Simulation summary

Within DFT (r2SCAN), LaPdAg2In4(10-10) (#166) (d_slab = 6.7 Å) is found to have a mean distance to the nearest neighbour of 2.834 Å, a distance between the film's outermost nuclei of 6.927 Å and a shortest distance between two atoms of 2.612 Å.